Calculated properties

InCl (1 0 0) in Cmcm, no. 63, 8.6 Å film by HSE06@PBE -> theoretical E_gap 2.36 eV
α-quartz BeF2 (0001) in P3121, no. 152, 7.0 Å film by PBE0@PBE -> VBM depth below vacuum 11.98 eV
Ga2AlSb3 in P3m1, no. 156 by PBE -> theoretical occupied-unoccupied gap 0.052 eV
corundum-type Ga2O3 (10-11), 4.1 Å film by HSE06@PBE -> theoretical E_gap 3.99 eV [measured: bulk Ga2O3 (α, corundum, R-3c): band gap = 5.1 eV]
beta′-AuZn (1 1 0), 9.0 Å film by PBE -> surface formation energy 0.69 J/m²
SnO2 (0001) in P3221, no. 154, 6.4 Å film by SCAN (remark: doubtful: it includes the strain energy of another functional's geometry) -> surface formation energy 0.77 J/m²
SrAg4PbO4 in C2, N substituting for O (3-fold site), 1 in 12 by MACE-MPA-0 (machine-learned potential) -> substitutional energy 3.63 eV
ordered In0.5Al1.5O3 in R3, no. 146, zinc substituting for aluminum (site 1 of 3), 1 in 12 by PBEsol0 -> theoretical largest energy gap near the Fermi level 4.401 eV, theoretical occupied-unoccupied gap 0.000 eV, total magnetization of the cell 1 μB, maximum local spin moment 0.103 μB